{"formula": "Mo(110)-(2×1) with 0.5 ML of O in threefold hollow sites", "case": "surface Mo atom (bonded to O and 10 Mo, and to O of the adsorbate; 1.1 Å below the adsorbate-free surface's top heavy atom) beside intact adsorbed MeOH, 0.89 nm⁻² coverage", "xc": "r²SCAN on r²SCAN+rVV10 geometries", "ground-state QTAIM charge of Mo [e]": 0.51, "Bader charge on Mo in the core-hole state, including the charge of the hole [e]": 0.07}